Calculated properties

We ran HSE06-D3(BJ)//r2SCAN+rVV10 on the etch step (*Ge)(*GeH)(*Si)SiH + H2O(g) → (*Ge)(*Si)SiH(OH) + *GeH2 (H2O breaking the Si-Ge dimer bond) on Si₀.₅Ge₀.₅(100)-(2×1) slab with every dimer atom bonded to a single H (at a site where one Si atom starts bonded to H at 1.49, Si at 2.36, Ge at 2.40, Ge at 2.45 Å, 1.22 nm² cell) (remark: not checked against measurements; one random arrangement of the alloy) and found that its reactant adsorption energy before reaction (negative means binding) is -0.16 eV, its energy of reaction, separated reactants to product is -0.62 eV and its lowest reaction energy found among the sites, separated reactants to product is -0.68 eV.
When the reaction O-H* + MoO2Cl2 → O-MoO2Cl* + HCl (first ligand exchange) on hydroxylated (111) surface of MgO with 13.1 bridging OH nm⁻² (0.91 nm² cell) is calculated with HSE06-D3(BJ)//r2SCAN+rVV10 (remark: not checked against measurements), the reactant adsorption energy (negative if bound) is -1.55 eV, the reaction energy from separated reactants to separated products is -1.49 eV, the reaction energy ΔE, separated reactants → separated products, at the most favorable site found is -1.60 eV, the reaction energy ΔE, separated reactants → adsorbed products (before desorption) is -1.98 eV and the product desorption energy is 0.50 eV.
We ran rev-vdW-DF2//r2SCAN+rVV10 on the reaction BCl3 → BCl2* + Cl* (dissociative adsorption) on bare Ir(111) (1.02 nm² cell) (remark: not checked against measurements) and found that its reactant adsorption energy (negative if bound) is -1.07 eV, its product energy referenced to the separated reactants is -1.31 eV and its energy of the product at the best site found, relative to the separated reactants is -1.51 eV.
We ran HSE06-D3(BJ)//r2SCAN+rVV10 on the etch step (*O)2SiF2 + HF(g) → (*O)SiF3 + *OH (HF breaking the Si-O back bond, with a neighbouring group of the surface as the proton's relay) on hydroxylated α-quartz SiO₂(0001) with 9.7 geminal silanols per nm² (1.44 nm² cell) (remark: not checked against measurements) and found that its reactant adsorption energy before reaction (negative means binding) is -0.51 eV, its energy of reaction, separated reactants to product is 0.12 eV and its lowest reaction energy found among the sites, separated reactants to product is -0.27 eV.